{"compound": "amorphous SiO2 with 4.1 OH per nm²", "system": "band of the rock of CH3 bonded to N (mixed with the N-C stretch of CH2 bonded to C and N; rock of CH3 bonded to C; the higher in wavenumber of 2 such; 2 modes per cell) at the reacting site after the step O-H* + Hf(NEtMe)4 → O-Hf(NEtMe)3* + HNEtMe, 1.5 nm² cell", "method": "r²SCAN+rVV10", "remark": "such values missed their lab check in r2SCAN+rVV10; one small patch, and a learned potential made the glass; the product may have lower forms", "intensity-weighted centroid of the harmonic frequencies [cm⁻¹]": 1235}
{"compound": "diamond cubic Si", "space_group": "Fd-3m", "system": "Al on Si's site next to interstitial H, charge 0, Cs symmetry, local vibrational mode: the highest of 2, mainly a stretch of Si-H", "method": "PBEsol at r²SCAN's lattice", "remark": "rough, as the stretch pulls hard on its neighbours", "harmonic mode frequency ω (64-site supercell, Brillouin zone sampled at one point) [cm⁻¹]": 1911}
{"compound": "β-Si3N4", "system": "(Si(N)–Ti(Si)) defect complex, charge +3, Cs symmetry, local vibrational mode: the highest of 4, mainly a stretch of N-Si", "method": "RPBE at r²SCAN's lattice", "remark": "may lie within the host's longitudinal optical band", "harm. freq. [cm⁻¹]": 1132}
{"compound": "monoclinic HfO2", "system": "(C(O)–H(i)) defect complex, charge -1, at a 4-fold site of O, C1 symmetry, local vibrational mode: the 2nd highest of 2, a bend or wag of H across its bond to C", "method": "HSE06 at r²SCAN's lattice", "harm. freq. [cm⁻¹]": 1106}
{"compound": "α-Al2O3", "space_group": "R-3c", "system": "(C(Al)–F(O)) defect complex, charge +2, C1 symmetry, local vibrational mode: the highest of 3", "method": "PBEsol at r²SCAN's lattice", "remark": "its lab check passed, but had no case like this", "harm. freq. [cm⁻¹]": 1401}